First-principles data

RPBE at r2SCAN's lattice gives Mn on Ga's site next to S on N's site in wurtzite GaN [P63mc] (charge 0, Cs symmetry) a mean distance from S to 3 Ga neighbours (for the defect's S) of 2.238 Å.